Simulation summary

| formula | space group | system | functional | remark | result |
|---|---|---|---|---|---|
| W_Se point defect in suspended monolayer 2H-WSe$_2$ | - | - | dielectric-dependent range-separated hybrid r2SCAN | such values missed their lab check | transition level above valence band (0/-1) 1.79 eV; transition level below conduction band (0/-1) 0.78 eV; transition level relative to the vacuum level (0/-1) -3.97 eV |
| H$_2$S/GaAs(110)-(OH,H) with one OH on every top Ga and one H on every top As | - | undissociated, 0.74 molecules/nm² | RPBE-D3//r2SCAN+rVV10 | not checked against measurements; the surface is metastable, as it has a lower form; at best metastable, as a reacted form is lower in r2SCAN+rVV10 | adsorption energy (negative if bound) -0.40 eV |
| amorphous Si2N2O with 1.7 NH2, 3.4 OH and 3.4 NH per nm² | - | reaction O-H* + SiH3Me → O-SiH2Me* + H2 (SiH3Me = methylsilane), 1.18 nm² cell, gas at 10 Pa | transition-state theory on optB88-vdW//r2SCAN+rVV10 | r2SCAN+rVV10 missed its lab check on sticking probabilities; its edge-sharing tetrahedra may be unusually reactive; one patch of a glass that a learned potential made; the slab has a lower form | log10 of the net rate per site in s⁻¹, ignoring competing reactions (150 °C) -10.0; log10 of the net rate per site in s⁻¹, ignoring competing reactions (250 °C) -8.0; log10 of the net rate per site in s⁻¹, ignoring competing reactions (350 °C) -6.6; log10 of the net rate per site in s⁻¹, ignoring competing reactions (450 °C) -5.6 |
| SiH$_4$ adsorbed on an α-cristobalite SiO$_2$(101) slab carrying 4.9 Si-CH$_3$ per nm² | - | undissociated, 0.61 molecules/nm² | HSE06-D3//r2SCAN+rVV10 | not checked against measurements | adsorption energy (negative if bound) -0.22 eV |
| bare NiAl(110) | - | F atom (bonded to Al of the surface) of reacted CF3 (split into CF2 (on Ni) and F (on Al)), coverage 1.08 per nm² | PBEsol ΔSCF on r2SCAN+rVV10 geometries | its lab check passed, but had no case like this; other products may be lower | core-level F 1s binding energy (from the Fermi level, calibrated to one measured line) 683.52 eV |
| SiH$_4$* → SiH$_3$* + H* on Si-precovered Ni/Si-terminated NiSi(111) (2.6 Si/nm²) | - | in-plane cell area 1.16 nm² | rev-vdW-DF2 | this method missed its lab check on clean surfaces' barriers; the clean surface's value is doubtful; it binds differently on the clean surface | energy of the transition state less that on the clean surface, both relative to the gas 0.14 eV |
| gas-phase reaction MoO2Cl2 + NH3 → MoO2Cl(NH2) + HCl | - | - | ωB97M-V//PBE0-D3(BJ) | not checked against measurements; the barrier from the reactants' complex may be much higher | activation enthalpy at 298 K (one step, from separated reactants) 70.0 kJ/mol; Gibbs energy of activation at 298 K and 1 bar (one step, from separated reactants) 112 kJ/mol; Gibbs energy of activation at 500 K and 1 bar (one step, from separated reactants) 141 kJ/mol; Gibbs energy of activation at 700 K and 1 bar (one step, from separated reactants) 170 kJ/mol |
| the reaction Al(N(CH3)2)Cl2* → Al(N(CH3)2)Cl* + Cl* on Al-terminated γ-TiAl(110) | - | - | harmonic transition-state theory on r2SCAN+rVV10//rev-vdW-DF2 | the same calculation in rev-vdW-DF2 missed its lab check on barriers; the slab's lower magnetic state isn't used | log10 of the forward rate constant in s⁻¹ (200 °C) 9.5; log10 of the forward rate constant in s⁻¹ (300 °C) 10.1; log10 of the forward rate constant in s⁻¹ (400 °C) 10.5; log10 of the backward rate constant in s⁻¹ (300 °C, per site at unit coverages) 11.6; log10 of the reaction probability per collision from the gas (300 °C) 0.0 |
| gaseous SbCl | - | name: antimony monochloride | ωB97M-V without VV10//ωB97X-D3(BJ) | - | dipole moment 2.08 D |
| aqueous [Ru(C$_5$H$_7$O$_2$)(H$_2$O)$_4$]²⁺ ion | - | octahedral, doublet, ligand bound by 2 carbonyl O; ligand, in any protonation state: acetylacetonate | B3LYP-D4/C-PCM with 12 explicit outer waters | - | mean bond length from Ru to the ligand's carbonyl O 2.005 Å; mean bond length from Ru to water 2.055 Å; number of hydrogen bonds donated to the outer waters 8; number of hydrogen bonds accepted from the outer waters 2 |
| N$_2$ on OH/H-terminated Si(100)-(2×1), one of each per dimer, with the OH groups all on one side of the dimer row | - | undissociated, 0.85 molecules/nm² | r2SCAN+rVV10 | - | shortest hydrogen bond (O-H···N, from the surface's H to the acceptor) 2.25 Å; largest change in N-N bond length on adsorption 0.000 Å |
| alpha-Al$_2$O$_3$ | - | hydrogen interstitial defect next to an aluminum-site vacancy (H$_{i}$–V$_{Al}$), charge -1, spin 1/2, about C1 symmetry, nucleus: O with 3 Al at 1.87 to 1.94 Å, with the most spin | HSE06 | - | isotropic ¹⁷O hyperfine coupling a -48.1 MHz; axial ¹⁷O hyperfine coupling b (A∥ = a + 2b) -120 MHz; quadrupole coupling eQVzz/h of ¹⁷O -13.0 MHz; field-gradient asymmetry η 0.22; net spin on the atom (in its Voronoi cell) 0.767 electrons; net s spin on the atom (in its PAW sphere) 0.012 electrons |
| 4H-SiC | - | silicon-site vacancy next to substitutional chlorine on the carbon site (V$_{Si}$–Cl$_{C}$), 4H polytype, charge +2, spin 3/2, on the hexagonal site of Si and the quasi-cubic site of C, about Cs symmetry, nucleus: Si with 4 C at 1.84 to 1.90 Å, 1.84 Å from the atom with the most spin | r2SCAN on HSE06 geometries | a state with opposed spins is lower; the ground state is unsure | net spin on the atom (in its Voronoi cell) 0.008 electrons |
| monoclinic HfO$_2$ | #14 | substitutional lithium on the hafnium site (Li$_{Hf}$), total spin moment of 2 μB in the +1 charge state and 1 μB in the 0 charge state | r2SCAN | the same atoms are lower as another defect; one charge would lose its carrier to a band; the host also self-traps holes; such energies were too low in their lab check | vertical photoionization energy (hole release from charge +1) 0.99 eV |
| F⁻ + WF$_3$⁺ ion-pair channel of gas-phase WF$_4$ under electron impact | - | - | CCSD(T)//ωB97X-D3(BJ) | not checked against measurements; a ground state's spin is unsure | thermochemical threshold energy at 0 K 10.62 eV |
| wurtzite AlN with Ca on 16.7% of the cation sites and Si on 16.7% of the cation sites | - | (0001) film at -2% biaxial strain, one quasi-random Al32Ca8Si8N48 cell | r2SCAN+rVV10 | not checked against measurements | lattice constant a 3.117 Å; lattice constant c 5.146 Å |